Calculated properties

Crystal & Space group & System & Theory & Calculated band gap [eV] \\
\hline
monoclinic MoTaSr₂O₆ & C2/m & - & r²SCAN & 0.67 \\
HfCuPO & P4/nmm & - & HSE06 & 0.72 \\
PbIBr & Pnma & - & HSE06 & 3.47 \\
orthorhombic PtCuO₂ & Pmmm & - & PBE & 0.00 \\
triclinic AtIBr & P-1 & - & r²SCAN+rVV10 & 1.19 \\
orthorhombic VCu₃Te₄ & Fmm2 & - & HSE06 & 0.84 \\
orthorhombic NaBF₄ & - & - & an optimally tuned hybrid & 14.95 \\
triclinic Ti₇Mn₅O₁₆ & P-1 & - & r²SCAN+U & 0.86 \\
trigonal LaGa₂B₃O₉ & P321 & - & HSE06 & 6.24 \\
monoclinic Co₃O₅B & P2/m & - & r²SCAN & 0.25 \\
orthorhombic PtVSi & Pnma & spin-unpolarized & r²SCAN & 0.00 \\
triclinic Al₃MgSiN₅ & P1 & - & HSE06 & 5.62 \\